Crystal	Symmetry	System	Theory	Photon energy at which the absorption coefficient reaches 10 μm⁻¹ [eV]	Reflectivity at 589 nm [%]	Index of refraction at 589 nm	Imaginary refractive index (589 nm)	Index of refraction at 193 nm	Imaginary refractive index (193 nm)	observed
MgO3Ti	R-3c, no. 167	-	M08-SO	7.452	10.27	1.943	0.000	2.327	0.000	MgO3Ti (geikielite (hexagonal), R-3): refractive index = 2.19 (mean index)
CdLi2S2Se2Si	Fmm2, no. 42	-	PBEsol	3.089	20.77	2.675	0.011	2.425	1.444	-
CdMgSe2	Amm2, no. 38	+1% equibiaxial strain in (100), other strain components zero	r2SCAN	3.193	19.23	2.550	0.160	2.268	1.435	-
Ga2Al2NAs3	P-4m2	+0.75% biaxial strain in the (001) plane	N12-SX	2.268	30.16	3.416	0.256	2.123	2.991	-